First-principles data

At the DFT-HSE06 level, Mg4LaY [F-43m, cubic] (-4.5% equibiaxial strain in (110), other strain components zero) shows a density of states within about 0.2 eV of the Fermi level of 0.726 states/eV per atom, an energy relative to the unstrained cell of 36.42 meV/atom and a mean in-plane stress, positive in tension of -5.189 GPa.

At the DFT (LDA) level, B5N4Sb [Imm2, orthorhombic] (in the B5N4As lattice) shows a density of states within about 0.2 eV of the Fermi level of 0.105 states/eV per atom.

According to LAK, MgLu3C [Pm-3m, cubic] has a density of states within about 0.2 eV of the Fermi level of 0.757 states/eV per atom.

According to DFT (LDA), Ag5Y [P4/mmm, tetragonal] (in the Mg5Y lattice) has a density of states within about 0.2 eV of the Fermi level of 0.557 states/eV per atom.

At the DFT-r2SCAN level, LaTiRh2Zn [I-4m2, tetragonal] shows a density of states within about 0.2 eV of the Fermi level of 0.617 states/eV per atom.

According to DFT-PBEsol, Pd5In2Cu [I4/mmm] (remark: doubtful) has a density of states within about 0.2 eV of the Fermi level of 0.449 states/eV per atom.

At the DFT-HSE06 level, PtCu2 [P-3m1] shows a density of states within about 0.2 eV of the Fermi level of 0.267 states/eV per atom and a mean Fermi velocity of 10.73 10⁵ m/s.

According to DFT (LDA), Hf2RuPd [P4/mmm, tetragonal] has a density of states within about 0.2 eV of the Fermi level of 0.709 states/eV per atom and a mean Fermi velocity of 4.717 10⁵ m/s.